{"formula": "HgRuSr2O6", "sg": "C2/m", "case": "on the lattice of Sr2RuZnO6", "xc": "r2SCAN meta-GGA", "calculated bandgap energy [eV]": 0.00}
{"formula": "PtPd2NiV8", "sg": "C2/m", "xc": "PET-OMat-S (machine-learned potential)", "G_VRH [GPa]": 60.58, "Young's modulus (Voigt–Reuss–Hill average) [GPa]": 164.8, "highest zone-center phonon frequency of the computed cell [cm^-1]": 299.8, "mixing energy relative to V4NiPd and V4PdPt in the Cmmm structure [meV per atom]": 5.511, "Poisson's ratio (Voigt–Reuss–Hill average)": 0.360, "longitudinal sound speed in the polycrystalline material [km/s]": 5.590}
{"formula": "In3PtPd2", "sg": "P-3m1", "xc": "r2SCAN meta-GGA", "formation energy per atom [eV/atom]": -0.55}
{"formula": "In2Bi2S5O", "sg": "P1", "case": "-0.75% biaxial strain in the (010) plane", "xc": "DD-PBE0", "calculated direct band gap [eV]": 2.311}
{"formula": "GaAsS4", "sg": "I-4", "case": "at 1.5 GPa", "xc": "rev-vdW-DF2", "cell volume per atom [Å3/atom]": 22.1}
{"formula": "Bi2PdCaO6", "sg": "R3", "case": "on the lattice of SrPdBi2O6", "xc": "HSE06 hybrid DFT", "calculated bandgap energy [eV]": 2.33}
{"formula": "lithium gallium sulfide (LiGaS2)", "sg": "I-42d", "xc": "r2SCAN meta-GGA", "orientationally averaged effective hole mass (harmonic average) [m0]": 0.624}
{"formula": "Al3NiIr2Ti3", "sg": "P-62m", "case": "+3% biaxial strain in the (0001) plane", "xc": "WC", "calculated bandgap energy [eV]": 0.00}
{"formula": "VS2", "sg": "R3m", "xc": "HISS", "largest atomic spin magnetic moment [Bohr magnetons]": 1.119}
{"formula": "Al2InNAs2", "sg": "I-4m2", "case": "+3% biaxial strain in the (001) plane", "xc": "SCAN+rVV10", "cell volume per atom [Å3/atom]": 19.3}
{"formula": "SnTaGe2", "sg": "Pmc21", "xc": "HSE12", "frequency of the lowest Γ-point optical mode (negative values denote imaginary frequencies) [cm^-1]": 11.19}
{"formula": "Mn4ZrTa", "sg": "F-43m", "xc": "r2SCAN meta-GGA", "remark": "doubtful", "formation energy per atom [eV/atom]": -0.02}
{"formula": "Ga6Sb3Se2S", "sg": "C2/m", "xc": "SG4", "cell volume per atom [Å3/atom]": 20.9}
{"formula": "HfSc2PbO6", "sg": "R3", "xc": "r2SCAN+rVV10", "electron band mass [m0]": 1.07}
{"formula": "CuZrGe", "sg": "I4/mmm", "xc": "PET-OMat-S (machine-learned potential)", "cell volume per atom [Å3/atom]": 16.6}
{"formula": "N", "sg": "P-1", "case": "at 2 GPa", "xc": "HSE06+D3", "cell volume per atom [Å3/atom]": 16.5}
{"formula": "molybdenum trisulphide (MoS3)", "sg": "P4/ncc", "xc": "HSE06+D3", "highest zone-center phonon frequency of the computed cell [cm^-1]": 592.3}
{"formula": "WZn2CaAs4", "sg": "I-42m", "xc": "r2SCAN meta-GGA", "density of electronic states g(E) within roughly 0.2 eV on either side of the Fermi level [states/eV per atom]": 0.076}
{"formula": "Cu4S3O", "sg": "I-42m", "xc": "r2SCAN+D4", "formation energy per atom [eV/atom]": -0.31}
{"formula": "CsSbBr6", "sg": "R-3", "case": "on the lattice of CsSbCl6", "xc": "r2SCAN meta-GGA", "remark": "without LO-TO splitting", "highest optical phonon frequency at Γ [cm^-1]": 229}
{"formula": "GaInS2Te", "sg": "Cc", "xc": "PET-OMat-S (machine-learned potential)", "speed of sound (shear waves, polycrystal) [km/s]": 1.726, "Debye temperature (elastic) [K]": 183.8}
{"formula": "AgCs5Cl4", "sg": "I4/mmm", "case": "-1.6% uniaxial strain along [001]", "xc": "PBEsol+D3(BJ)", "cell volume per atom [Å3/atom]": 39.6}
{"formula": "ZrMo2VSi4", "sg": "Pmm2", "xc": "GGA-PBEsol", "cell volume per atom [Å3/atom]": 14.8}
{"formula": "AlGa2In3Sb6", "sg": "C222", "xc": "PET-OMAD-S (machine-learned potential)", "formation energy per atom [eV/atom]": -0.09}